- gaseous SiCl3(O2CH)⁺, doublet, cation of: trichloro(formato)silane: ωB97X-D3(BJ) narrowest Cl–Si–O angle 51 deg, maximum bond angle θ(Cl-Si-O) 122 deg, θ(O–Si–O) 47 deg
- amorphous InGaZnO4 of low density (5.53 g/cm³), O atom (bonded to 2 In and 1 Zn; 1.83 Å from the defect) at an O vacancy holding one H (charge +1; as H on metal; the missing O was bonded to 3 In and 1 Zn; nearest metals In at 1.8 Å, In at 2.5 Å, In at 2.8 Å, In at 2.9 Å and Zn at 3.0 Å): LAK on r2SCAN geometries (remark: such values missed their lab check; a learned potential made the glass) ¹⁷O QCC (C_Q) 4.43 MHz